DFT results

Formula  Space group  Theory  Result
NiLi4Sb2O8  P21/c, No. 14  r2SCAN+U  density 3.98 g/cm3; energy relative to competing phases 181 meV atom⁻¹
SnHfO4  I41/amd, No. 141  r²SCAN  density 7.70 g/cm3; energy relative to competing phases 280 meV atom⁻¹; cohesive energy (E_coh) 6.05 eV per atom
inverse trirutile WV2O6  -  Boltzmann equation in r2SCAN+U  off-diagonal share of the phonon thermal conductivity at room temperature in an r2SCAN+U BTE calculation 5.60 %; mean relative phonon linewidth at room temperature (BTE, r2SCAN+U) 1.88 %
orthorhombic antiperovskite Ca3SiO  Pnma, No. 62  r²SCAN  aa component of the lattice thermal conductivity tensor at room temperature (BTE with r2SCAN force constants) 3.45 W m⁻¹ K⁻¹; κ_L along b at room temperature (r2SCAN, phonon BTE) 3.40 W m⁻¹ K⁻¹; c-axis phonon thermal conductivity κ_ph at room temperature (Boltzmann transport equation, r²SCAN meta-GGA) 3.65 W m⁻¹ K⁻¹; phonon MFP at 50% of cumulative κ_L at room temperature from the Boltzmann transport equation with r2SCAN 5.0 nm; lattice contribution to the thermal conductivity at room temperature (directional average, single isotope per element, r2SCAN + BTE) 3.56 W m⁻¹ K⁻¹; 4-phonon to total scattering rate ratio for heat-carrying modes (phonon BTE, r2SCAN, 300 K) 14.9 %